DFT results

HSE06@PBE gives the (10-10) facet of CdPbSSe (P63mc) (10.7 Å thick) a valence band maximum below the vacuum level of 5.7 eV.